First-principles data

formula; case; functional; remark; sphere-projected s population difference for the same atom (defective minus defect-free)
underdense amorphous InGaZnO4 of density 5.24 g/cm³; "In atom (with a share of the trapped electrons; neighbours O at 2.12, 2.12, 2.16 and 2.50 Å; nearest metal Zn at 2.69 Å; 1.7 Å from the defect) at an O vacancy holding one H (charge -1; as H on metal; the missing O was bonded to 2 In and 2 Zn; nearest metals In at 1.7 Å, Zn at 1.8 Å, In at 2.1 Å, Zn at 2.3 Å and Ga at 3.4 Å)"; r2SCAN; "a learned potential made the glass; it may ionize in a larger cell; metals trap two of the electrons, and in HSE06 such forms are almost never as stable as charge +1"; 0.13